Calculated properties

orthorhombic SrMgSn (Pnma), (100) face, terminated by Sr over Mg by DFT-r2SCAN → out-of-plane displacement of outer strontium atoms (positive away from the slab centre) -0.23 Å
monoclinic Na4Pt3TiO8 (C2/m) by DFT-r2SCAN → average volume per atom 12.1 Å³/atom
tetragonal Zr2Sb (I4/mmm), (101) face, terminated by half a layer of Zr over Zr and Sb by DFT-r2SCAN → work function Φ 3.17 eV
8H-silicon carbide, Si vacancy, 2b position, (x, y, z) = (1/3, 2/3, 0.12), growth chemical potentials giving the defect its lowest E_form by r2SCAN with HSE06 band edges → E_f(q = -4, E_F = E_VBM) 17.20 eV